Simulation summary

formula & space group & theory & theoretical isolated monolayer bandgap [eV] \\
\hline
PbBi2O4 & Pcc2 & optB86b-vdW & 1.77 \\